First-principles data

Calculations on C4H9Cl2F3O3PSeSb (No. 14) with rVV10 yield a shear modulus (Hill average) of 2.82 GPa, a Young's modulus (Hill average) of 7.74 GPa and a Poisson's ratio (Hill average) of 0.370.

Calculations on Ag4Cr (No. 2) (at the lattice parameters of CrPt4) with DFT-PBEsol yield a magnetic moment of 0.00 μB/atom.

With DFT-r2SCAN, we obtain for Ti2Al2C3 (C2/m) (+2.25% shear strain between [001] and [010]) a density of states within about 0.2 eV of the Fermi level of 0.342 states/eV per atom, an energy relative to the unstrained cell of 2.008 meV/atom and a shear stress of 2.534 GPa.

With DFT-r2SCAN, we obtain for InScY6N8 (No. 10) (uniaxial strain ∥ [100]: -0.8%) an electron effective mass of 0.28 m_e.

Calculations on Co6CrW (No. 25) with DFT-PBEsol (remark: doubtful) yield a formation energy of -0.05 eV/atom.

With DFT-PBEsol, we obtain for RhCr (No. 51) (+1.8% shear deformation between [010] and [001]) a density of states within about 0.2 eV of the Fermi level of 1.000 states/eV per atom, a mean Fermi velocity of 3.495 10⁵ m/s, an energy relative to the unstrained cell of 1.583 meV/atom and a shear stress of 2.239 GPa.

With DFT-PBEsol, we obtain for NiVGe (No. 129) a density of states within about 0.2 eV of the Fermi level of 1.083 states/eV per atom.

With DFT-PBEsol, we obtain for Al5PAs3Sb (No. 21) (C2 atomic arrangement with 40% mixed pairs) (remark: doubtful: a label or description may not fit the structure that was computed) an energy relative to the Imm2 order with 20% unlike pairs of 1.505 meV/atom.